1. (110) fergusonite GdTaO4 surface (space group C2/c, no. 15), 9.6-Å-thick slab: HSEsol (remark: doubtful: it includes the strain energy of another functional's geometry) surface energy 1.17 J/m2
2. Cd3Zn4Se7 (space group R3, no. 146), V_Cd^{0}, 42-atom host supercell, chemical potentials taken from the elemental phases: AM05 (remark: doubtful: it includes the strain energy of another functional's geometry) energy of formation 3.10 eV
3. Ba4Ga2O (space group P21/m, no. 11), V_Ga^{0} (6-fold site), 28-atom host supercell: HISS mean density of states in a window of roughly ±0.4 eV centred on E_F 0.585 states/eV per atom
4. Mg11AuZn2Ga2 (space group P1), far pair: DFT (LDA) mean density of states in a window of roughly ±0.4 eV centred on E_F 0.376 states/eV per atom